DFT results

[ωB97M-V/SMD//B3LYP-D4 with no outer waters] [Zn(C2HO4)(H2O)4]⁺ dissolved in water, octahedral, singlet, ligand bound by 2 carboxyl O, protonated at carboxyl O; ligand, in any protonation state: oxalate: lowest Zn–O(carboxyl) Wiberg bond index = 0.08, maximum Zn–O(carboxyl) Wiberg bond index (WBI) = 0.13, smallest WBI between Zn and a coordinated water molecule = 0.11, maximum Zn–OH₂ Wiberg bond index = 0.12